Computed values

Calculations on the potassium scandium telluride KScTe2 [No. 166] with r²SCAN+rVV10 yield a magnetization M of 0.0 μ_B/atom. Calculations on antifluorite disodium oxide with r2SCAN meta-GGA yield a magnetization M of 0.0 μ_B/atom.